First-principles data

r2SCAN+rVV10 on r2SCAN geometries gives one impact of a neutral 5 eV Cl atom on bare Cu(111) (incident along the normal, on a line that passes 0.71 Å from Cu at the top and 1.90 Å from Cu at the top, slab at 0 K, at the moment of the greatest force on the projectile) (remark: not checked against measurements; one trajectory, not a mean) a potential energy referenced to the undisturbed surface and a distant projectile of 1.28 eV. HSE06 hybrid DFT predicts that the Sc-vacancy pair (ScGa–VGa) in wurtzite gallium mononitride [P6_3mc] (charge -2, spin 1/2, about C1 symmetry, nucleus: Ga with 4 N at 1.95 Å, 3.49 Å from the atom with the most spin) has a ⁶⁹Ga quadrupole coupling constant of 1.93 MHz, an EFG asymmetry (V_xx − V_yy)/V_zz of 0.74, a N↑ − N↓ in the atom's Voronoi cell of -0.002 electrons and an integrated p spin density inside the atomic PAW sphere of -0.001 electrons. DD-PBE0 on r2SCAN geometries gives interstitially incorporated Rh in amorphous As2Se3 (-1 charge state, Fermi level at the middle of the gap, averaged over supercells using the most stable site in each) (remark: not checked against measurements; a learned potential made the glass; the guest binds to a flaw of the glass in some cells) an incorporation energy relative to an isolated Rh atom of -5.78 eV. r2SCAN+rVV10 gives the band of the Hf-Cl stretch of Cl bonded to Hf and W (mixed with the W-O stretch of O bonded to Hf and two W; one mode per cell) at the reacting site after the step HfCl4 → HfCl3* + Cl* on W(110)-(2×1)-O with O in threefold hollows at half-monolayer coverage (cell area 1.1 nm²) (remark: the product may have lower forms) an average interatomic distance in the bonds that stretch of 2.440 Å, a longitudinal Cartesian force constant between the bonded atoms of 7.7 eV/Å² and a contrib. of named motion to band of 61 %.